HfTiSi2O8 [#119], +2.4% equibiaxial strain in (001), other strain components zero
functional: HSEsol
calculated minimum direct energy gap: 3.905 eV

ordered Mo0.5W0.5O3 [#123], (001) plane strained biaxially by +0.5%
functional: HSE06@PBE
calculated minimum direct energy gap: 1.769 eV

Pt3S2Se4 [C2/m], -0.8% biaxial strain in the (001) plane
functional: PBE0
calculated minimum direct energy gap: 0.623 eV

pyrite-type CdS2 [Pa-3], +1% uniaxial strain along [111]
functional: HSE06@PBE
calculated minimum direct energy gap: 2.425 eV

SnCdO2 [#99], at p = 3 GPa
functional: HSE06@PBE
calculated minimum direct energy gap: 1.531 eV

ordered Hf0.5Zr0.5O2 [#115], +4.5% equibiaxial strain in (001), other strain components zero
functional: PW91
calculated minimum direct energy gap: 3.613 eV

Y5Al3N8 [#12]
functional: LAK
calculated minimum direct energy gap: 1.724 eV

HgZn5Te6 [#8], (100) plane strained biaxially by -3%
functional: MS2
calculated minimum direct energy gap: 1.033 eV